Calculated properties

OH/H-terminated GaN(10-10) surface, with one OH atop every topmost Ga and one H atop every topmost N, recoil ejection of OH from the surface, individual trajectory after a 5.243 eV surface-normal kick toward the vacuum on OH as a whole, linked to the slab by 1 O–Ga bond, its O located 0.48 Å below the uppermost atom, 0.99 nm² cell at 0 K
functional: r2SCAN molecular dynamics
OH restoring force (t = 7.28 fs): 3.26 eV/Å
OH restoring force (t = 15.85 fs): 2.67 eV/Å
OH restoring force (t = 26.35 fs): 1.53 eV/Å
OH restoring force (t = 39.85 fs): 0.83 eV/Å
OH restoring force (t = 57.85 fs): 0.45 eV/Å
OH restoring force (t = 78.85 fs): 0.24 eV/Å